| compound | system | method | remark | result |
|---|---|---|---|---|
| a-SiO2 (4.1 Si-CH3/nm²) | surface Si atom (bonded to 3 O, and to O of the adsorbate; 1.9 Å below the adsorbate-free surface's top heavy atom) beside reacted H2O2 (split into OH (on Si) and CH4O (with CH3 from the slab, with no bond to the surface)), adsorption density 0.69 nm⁻² | HSE06 ΔSCF on r²SCAN+rVV10 geometries | its lab check passed, but had no case like this; one small patch, and a learned potential made the glass; other products may be lower | core-level Si 2p3/2 binding energy (from the vacuum level of the adsorbate-free surface, calibrated to one measured line) 107.78 eV; core-level Si 2p3/2 binding-energy shift (relative to the substrate's own line) -0.32 eV |
| (111)-oriented CoSi2 with a bare surface ending in the atomic planes Si, Co, Si | surface Si atom (bonded to 3 Co and Si, and to C of the adsorbate; level with the adsorbate-free surface's top heavy atom; one of 2 alike) beside intact adsorbed C2H2, adsorption density 0.91 nm⁻² | r²SCAN ΔSCF on r²SCAN+rVV10 geometries | its lab check passed, but had no case like this | core-level Si 2p3/2 binding energy (from the Fermi level, calibrated to one measured line) 99.00 eV; core-level Si 2p3/2 binding-energy shift (relative to the substrate's own line) -0.39 eV; initial-state part of the Si 2p3/2 shift (relative to the substrate's own line) -0.38 eV; final-state (screening) part of the Si 2p3/2 shift (relative to the substrate's own line) -0.01 eV |
| F-terminated Si(100)-(2×1) (one F per dimer atom) | surface Si atom (bonded to F and 2 Si, and to C of the adsorbate; 1.4 Å below the adsorbate-free surface's top heavy atom; one of 2 alike) beside reacted CO (inserted into a surface Si-Si bond), adsorption density 0.85 nm⁻² | PBEsol ΔSCF on r²SCAN+rVV10 geometries | other products may be lower | core-level Si 2p3/2 binding energy (from the vacuum level of the adsorbate-free surface, calibrated to one measured line) 106.66 eV; core-level Si 2p3/2 binding-energy shift (relative to the substrate's own line) 1.03 eV |
| clean NiSi(010) surface (indexed in Pnma with b as the shortest axis) | surface Si atom (bonded to 4 Ni and Si, and to O of the adsorbate; level with the adsorbate-free surface's top heavy atom) beside reacted WOCl4 (split into Cl3OW (on Ni and Si) and Cl (on Si)), adsorption density 0.89 nm⁻² | r²SCAN ΔSCF on r²SCAN+rVV10 geometries | its lab check passed, but had no case like this; the thin slab distorts; the surface is metastable, as it has a lower form; other products may be lower | core-level Si 2p3/2 binding energy (from the Fermi level, calibrated to one measured line) 99.87 eV; core-level Si 2p3/2 binding-energy shift (relative to the substrate's own line) 0.31 eV; initial-state part of the Si 2p3/2 shift (relative to the substrate's own line) 0.11 eV; final-state (screening) part of the Si 2p3/2 shift (relative to the substrate's own line) 0.20 eV |
| clean C54 TiSi2(001) surface | surface Si atom (bonded to 3 Si and 4 Ti, and to O of the adsorbate; level with the adsorbate-free surface's top heavy atom) beside intact adsorbed HCOOH, adsorption density 0.64 nm⁻² | r²SCAN ΔSCF on r²SCAN+rVV10 geometries | its lab check passed, but had no case like this; the thin slab distorts; the surface is metastable, as it has a lower form | core-level Si 2p3/2 binding energy (from the Fermi level, calibrated to one measured line) 99.80 eV; core-level Si 2p3/2 binding-energy shift (relative to the substrate's own line) 0.82 eV; initial-state part of the Si 2p3/2 shift (relative to the substrate's own line) 0.80 eV; final-state (screening) part of the Si 2p3/2 shift (relative to the substrate's own line) 0.02 eV |
| bare amorphous InGaZnO4 substrate | Si atom (in C6H16NSi; bonded to 2 H and N, and to O of the surface) of reacted SiH3(NiPr2) (split into C6H16NSi (on Ga and O) and H (on Zn)), adsorption density 0.86 nm⁻² | HSE06 ΔSCF on r²SCAN+rVV10 geometries | its lab check passed, but had no case like this; one small patch, and a learned potential made the glass; other products may be lower | core-level Si 2p3/2 binding energy (from the vacuum level of the adsorbate-free surface, calibrated to one measured line) 107.70 eV |
| pristine β-Si3N4(0001) | surface Si atom (bonded to 3 N, and to C of the adsorbate; 0.2 Å below the adsorbate-free surface's top heavy atom; one of 3 alike) beside reacted InMe3 (split into In (on N) and 3 × CH3 (on Si)), adsorption density 0.67 nm⁻² | PBEsol ΔSCF on r²SCAN+rVV10 geometries | its lab check passed, but had no case like this; the surface is metastable, as it has a lower form; other products may be lower | core-level Si 2p3/2 binding energy (from the vacuum level of the adsorbate-free surface, calibrated to one measured line) 106.83 eV; core-level Si 2p3/2 binding-energy shift (relative to the substrate's own line) 0.10 eV |
| clean (111) surface of aluminum | Si atom (in C2H6Si; bonded to 2 C, and to 2 Al of the surface) of the adsorbed product of the step SiMe3* → SiMe2* + Me* (earlier: SiMe3(NMe2) dissociates at its bond to NMe2), adsorption density 0.91 nm⁻² | r²SCAN ΔSCF on r²SCAN+rVV10 geometries | its lab check passed, but had no case like this; the product may have lower forms | core-level Si 2p3/2 binding energy (from the Fermi level, calibrated to one measured line) 99.10 eV |